missing O atom near the interface of amorphous La₂O₃ with amorphous SiO₂, 4.0 Å from interface 2 in a-La₂O₃, coordinated by 4 La by r2SCAN meta-GGA (remark: one site in one model; a metastable level in HSE06; the glass itself may hold the carrier; not converged with the cell's size; the same calculation in HSE06 missed its lab check) => transition level above valence band of amorphous La2O3 (+1/0) 3.22 eV